When the reaction AlCl3* → AlCl2* + Cl* on Al-terminated θ-CuAl2(001) precovered with 21.9 Cu per nm² (1.46 nm² cell) is calculated with rev-vdW-DF2 (remark: the layer has a lower arrangement that the search missed; the barrier may be too high, as the path starts above the reactants' lowest state; the saddle has no imaginary mode on a rigid slab; the surface itself rearranges; counts from the reactant's rearranged layer; the top may be too high, as its layer is in a higher form than the reactant's; the layer is metastable; the saddle is mainly another motion than the bond's breaking), the Al-Cl bond length in the transition state (breaking bond) is 2.25 angstrom, the net QTAIM charge on the adsorbate in the transition state is -0.06 e and the ΔE_ZPE‡ for the forward reaction is -0.01 eV.